Calculated properties

the gas-phase ligand exchange W(CH3)2F4 + Al(CH3)3 → W(CH3)3F3 + Al(CH3)2F / r²SCAN-D4//ωB97X-D3(BJ) (remark: not checked against measurements) / ΔrH(298 K): -36.6 kJ mol⁻¹